formula, method, result
N_Se point defect in suspended monolayer 1T-HfSe₂, rev-vdW-DF2, thermodynamically stable charge state with the Fermi level at mid-gap -1 e
Ga on Se's site in free-standing monolayer 2H-WSe2, dielectric-dependent range-separated hybrid r2SCAN, thermodynamically stable charge state with the Fermi level at mid-gap 0.00 e; q_max (stable charge states) 1 e; lowest stable charge state -1 e
SH on Se's site in free-standing monolayer 2H-MoSe2, rev-vdW-DF2, thermodynamically stable charge state with the Fermi level at mid-gap 1 e
an adatom of Na on free-standing monolayer 1T-HfS2, rev-vdW-DF2, thermodynamically stable charge state with the Fermi level at mid-gap 1 e